Calculated properties

[r2SCAN-D4//ωB97X-D3(BJ)] the gas-phase protolysis AlF3 + CH3C(O)OH → Al(CH3C(O)O)F2 + HF (remark: the same calculation in ωB97M-V missed its lab check on activation energies; the saddle lies below the separated products): enthalpy of the singlet transition state relative to the separated reactants at 298 K = -63.7 kJ mol⁻¹
[PBE0-D3(BJ)//ωB97X-D3(BJ)] the gas-phase protolysis NbCl4F + HF → NbCl3F2 + HCl (remark: the same calculation in ωB97M-V missed its lab check on activation energies): enthalpy of the singlet transition state relative to the separated reactants at 298 K = -0.2 kJ mol⁻¹